Computed values

DFT-r2SCAN predicts that AlInSr (Pnma) has an integrated solar absorptance A_sol of an optically flat surface of 43 %, a plasmonic quality factor −ε1/ε2 at 300 nm of 1.24, a R at 300 nm of 66 % and a visible light transmittance of a film 10 nm thick of 14 %.
r²SCAN+rVV10 gives AsPo2Th (Cmcm) an integrated solar absorptance A_sol of an optically flat surface of 41 %, a plasmonic quality factor −ε1/ε2 at 633 nm of 0.00 and a R at 633 nm of 47 %.